Calculated properties

r2SCAN predicts that Fe5Co3 (C2) has a distance between the nearest iron and cobalt atoms of 2.43 Å.